According to LDA, a (0001)-oriented surface of C40 titanium disilicide (4.4 Å thick layer) has an average DOS within approximately ±0.2 eV of the Fermi level of 0.750 states/eV per atom.